HISS+SOC gives AgGa4AlTe8 (P-42m) a minimum optical phonon frequency ω_min at the Γ point (imaginary modes negative) of 37.53 cm^-1.

hybrid DFT (HSE06) gives Bi2S3 (R-3c) (+1.6% strain applied along the [0001] axis) a minimum optical phonon frequency ω_min at the Γ point (imaginary modes negative) of 26.63 cm^-1.

SevenNet-0 (machine-learned potential) predicts that anti-ThCr2Si2-type Er2BiO2 (I4/mmm) has a minimum optical phonon frequency ω_min at the Γ point (imaginary modes negative) of 44.87 cm^-1.

HSEsol gives ordered Cd0.75Zn0.25Se (R3m) (under 4 GPa) a minimum optical phonon frequency ω_min at the Γ point (imaginary modes negative) of 23.42 cm^-1.

hybrid DFT (HSE06) predicts that LiCd2GaS4 (I-42m) (+3% equibiaxial strain in (001)) has a minimum optical phonon frequency ω_min at the Γ point (imaginary modes negative) of 68.27 cm^-1.

hybrid DFT (HSE06) gives V2GaC (P63/mmc) (+3% biaxial strain in the (0001) plane) a minimum optical phonon frequency ω_min at the Γ point (imaginary modes negative) of 103.2 cm^-1.

DFT-PBEsol gives Ca2SnSe2S (Imm2) (ε_biax = +2.25% in the (001) plane, all other strains zero) a minimum optical phonon frequency ω_min at the Γ point (imaginary modes negative) of 34.26 cm^-1, a mean electronic dielectric constant ε∞ of 9.810 and a static refractive index n(0) averaged over directions of 3.132.

MACE-MPA-0 (machine-learned potential) gives CdZn3S3Te (P3m1) a minimum optical phonon frequency ω_min at the Γ point (imaginary modes negative) of 33.26 cm^-1.